[DD-PBE0 on HSE06 geometries] HfO2 in Pca21, Mg on Hf's site next to interstitial H, charge 0, spin 1/2, about C1 symmetry, nucleus: O with 1 Mg at 2.10 Å and 2 Hf at 2.24 to 2.27 Å, with the most spin (remark: this charge is never the stable one; the electron may be partly the host's own): ¹⁷O A_iso = -44.4 MHz, axial component of the ¹⁷O hyperfine tensor, (A∥ − A_iso)/2 = -124 MHz, nuclear quadrupole coupling constant of ¹⁷O = -14.1 MHz, net unpaired spin inside the atomic Voronoi polyhedron = 0.831 electrons